Formula, Space group, System, Method, Remark, Result, lab value
AgCu, -, "thin (001)-oriented layer, about 9 Å thick, with nickel in place of the outermost silver", optB86b-vdW, -, work function 4.93 eV, -
HfS2, I-42d, "aluminum-for-hafnium substitution, 10% Al-doped", SCAN, -, calculated max. energy gap near EF 2.418 eV; calculated energy separation between the highest filled and lowest empty states 0.000 eV, undoped HfS2 (C6): band gap 1.96 eV (indirect)
I3Sb, P-31m, -, LDA, -, calculated max. energy gap near EF 1.665 eV; calculated energy separation between the highest filled and lowest empty states 1.665 eV, I3Sb (R-3): band gap 2.3 eV
Ge4Si, Imma, -, PBEsol, -, unit-cell parameter a 3.988 Å; unit cell dimension b 3.992 Å; length of lattice vector c 28.07 Å, -
(110) HfSiV2 surface, Fm-3m, 8.6 Å thick, PBEsol, doubtful, calculated band gap Eg 0.00 eV, -
Hf3O8Zr, I-42m, -, r²SCAN, -, effective mass of electrons 0.87 m₀, -
(001) MoW2 surface, I4/mmm, 9.5 Å thick, PBE, -, work function 3.41 eV, -
Cl2IPSc2, -, "bromine-for-iodine substitution in a sheet, substituted fraction x = 1/4", RPBE, -, ionisation energy 4.71 eV, -
(11-20) omega-phase Ti surface, -, 4.5 Å thick, spline MEAM (force field), -, surface formation energy 1.54 J/m², "Ti (phase not stated): mean surface energy 1.7 J/m² (high temperature, printed temperature unit doubtful)"
Si4C3Ge, P-43m, "Ga substituting for Si, 1 in 32", PBEsol, -, "near-Fermi-level density of states (DOS, window half-width ≈ 0.4 eV) 0.153 states/eV per atom", -
(11-20) BiNaS2 surface, R-3m, 8.0 Å thick, r²SCAN, -, conduction band minimum below the vacuum level 2.80 eV, -
Rb2Cd8AsP5, P2/m, -, PBE, -, V/N 26.4 Å³/atom, -
PtS2, P-3m1, "two-dimensional structure, 1 ML", MS2, -, direction-averaged hole mass mh (harmonic mean) 1.712 m₀, -
Sc3GaO6, R-3, -, PBEsol, -, mixing enthalpy with respect to R-3 Sc2O3 and R-3 Ga2O3 20.65 meV/atom, -
Mo3Se8W, Pmm2, "iron-for-molybdenum substitution (site 2 of 3), substituted fraction x = 1/6", LDA, doubtful: it includes the strain energy of another functional's geometry, substitution energy 2.40 eV, -
SrCaO2, P-6m2, "(11-20) surface, 8.5 Å film", PBE+D3(BJ), doubtful: it includes the strain energy of another functional's geometry, surface formation energy 1.42 J/m², -